Task: estimate the r²SCAN+rVV10 result for rhombohedral La3Pd4(11-20) surface in R-3, No. 148 (another cut).
Answer: surface energy 1.24 J/m²

Q: What does r²SCAN+rVV10 give for trigonal PbSn2S6(11-21) surface in P-31m, No. 162?
A: The surface energy is 0.34 J/m².

Task: estimate the r2SCAN meta-GGA result for B2 YMg(110) surface.
Answer: surface energy 1.05 J/m²

Q: What does r2SCAN meta-GGA give for the (001) surface of YWN3 in Cc?
A: The surface energy is 1.48 J/m².

Task: estimate the r²SCAN+rVV10 result for the (0001) surface of CsZr2P3 in P-3m1.
Answer: surface energy 0.56 J/m²

Task: estimate the r2SCAN meta-GGA result for cubic LiIr2Al(331) surface in Fm-3m, No. 225.
Answer: surface energy 2.33 J/m²

Task: estimate the r²SCAN+rVV10 result for tetragonal TlZnGaS4(100) surface in I-4, No. 82.
Answer: surface energy 0.63 J/m²

Task: estimate the r2SCAN meta-GGA result for rhombohedral LiLa2VO6(10-14) surface in R-3, No. 148.
Answer: surface energy 0.93 J/m²

Task: estimate the r2SCAN meta-GGA result for orthorhombic ScOF(011) surface in Fdd2, No. 43.
Answer: surface energy 0.86 J/m²

Q: What does r²SCAN+rVV10 give for cubic Sc3BTe(100) surface in Pm-3m, No. 221?
A: The surface energy is 1.13 J/m².

Task: estimate the r2SCAN meta-GGA result for tetragonal CaPd2Si2(001) surface in I4/mmm, No. 139.
Answer: surface energy 1.33 J/m²

Q: What does r2SCAN meta-GGA give for ThCr2Si2-type SrCo2Si2(001) surface (no spin)?
A: The surface energy is 1.16 J/m².

Task: estimate the GGA-PBE result for the (111) surface of YRu2 in Fd-3m.
Answer: surface energy 1.85 J/m²

Q: What does r²SCAN+rVV10 give for hexagonal Ba3(BO3)As(10-12) surface in P6_3/mmc, No. 194?
A: The surface energy is 0.80 J/m².

Task: estimate the r²SCAN+rVV10 result for cubic CaSn3(111) surface in Pm-3m, No. 221.
Answer: surface energy 0.64 J/m²

Task: estimate the r2SCAN meta-GGA result for filled skutterudite NdPt4Ge12(110) surface.
Answer: surface energy 1.06 J/m²

Task: estimate the r2SCAN meta-GGA result for hexagonal CaY2Cu3Si3(0001) surface in P-6m2, No. 187 (another cut).
Answer: surface energy 1.28 J/m²

Q: What does GGA-PBE give for hexagonal La(10-11) surface in P6/mmm, No. 191?
A: The surface energy is 0.75 J/m².

Q: What does r2SCAN meta-GGA give for monoclinic ScHf10N12(201) surface in C2/m, No. 12?
A: The surface energy is 1.97 J/m².

Task: estimate the GGA-PBE result for tetragonal La2Ir(211) surface in I4/mcm, No. 140.
Answer: surface energy 0.46 J/m²

Task: estimate the r2SCAN meta-GGA result for tetragonal Li4BaNi(101) surface in P4/nbm, No. 125 (no spin).
Answer: surface energy 0.27 J/m²

Task: estimate the GGA-PBE result for tetragonal BaPdSi3(110) surface in I4mm, No. 107 (another cut).
Answer: surface energy 0.74 J/m²

Task: estimate the r²SCAN+rVV10 result for tetragonal Hf2N2Te(001) surface in I4/mmm, No. 139.
Answer: surface energy 0.75 J/m²

Q: What does r2SCAN meta-GGA give for the (001) surface of BaRu2Sb2 in I4/mmm (another cut)?
A: The surface energy is 0.73 J/m².